Task: estimate the r2SCAN+rVV10 result for ordered GeS0.5Se0.5 (space group P21/m, #11).
Answer: mean atomic volume 22.4 Å3/atom

Q: What does DFT-PBE give for a sheet of Sn4Se5S3 (remark: doubtful: the cell and its end members may not have kept one structure)?
A: The mixing energy relative to isostructural SnSe2 and SnS2 sheets is 5.867 meV atom⁻¹.

Q: What does DFT-r2SCAN give for a (110) slab of Nb1 W4 (space group I4/mmm, #139) (slab thickness = 6.7 Å)?
A: The surface energy γ is 3.41 J m⁻².

Q: What does DFT-r2SCAN give for the (010) surface of orthorhombic Ag2SO4 (space group Fddd) (8.5 Å film)?
A: The surface energy γ is 0.38 J m⁻².